DFT results

Crystal, Case, Theory, Remark, Result
amorphous Al2O3 surface with an OH density of 7.2 nm⁻², "full inhibitor layer of trimethoxy(phenyl)silane (bound by SiPh(OMe)3 + H* → SiC8H11O2* + CH4O), A = 1.11 nm², θ = 2.7 molecules nm⁻²", optB88-vdW//r²SCAN+rVV10, r2SCAN+rVV10 missed its lab check on layers' densities and losses; one patch of a glass that a learned potential made; sensitive to the site; the full layer is bonded otherwise than a lone molecule; the slab has a lower form, mean reaction energy per molecule -1.02 eV; reaction energy of putting back the most weakly held molecule -0.95 eV
"Ru(0001), with a quarter layer of O in hcp hollows (2×2)", "adsorbed product of the step SiMe3(NMe2) → SiMe3* + NMe2*, coverage 0.99 per nm²", r²SCAN on r²SCAN+rVV10 geometries, the product may have lower forms, work function with the adsorbate 3.98 eV
the gas-phase reaction [In(OEt)]2 → 2 In(OEt), -, a collision-limit estimate on ωB97M(2)//PBE0-D3(BJ), not checked against measurements, log10 of an upper bound on the high-pressure rate constant in s⁻¹ (200 °C) 1.4; log10 of an upper bound on the high-pressure rate constant in s⁻¹ (300 °C) 4.4; log10 of an upper bound on the high-pressure rate constant in s⁻¹ (400 °C) 6.5
amorphous HfO2 surface with an OH density of 6.7 nm⁻², "reaction Ru(tmm)(CO)3 → Ru(tmm)(CO)2* + CO (Ru(tmm)(CO)3 = tricarbonyl(trimethylenemethane)ruthenium) at a full inhibitor layer of 3-hexyne (bound by hexyne + H* → C6H11*; 2.5 per nm²), cell footprint 1.19 nm²", optB88-vdW//r²SCAN+rVV10, not checked against measurements; one patch of a glass that a learned potential made; the separated products may be too high, reaction energy (from the separated reactants to the separated products) 1.93 eV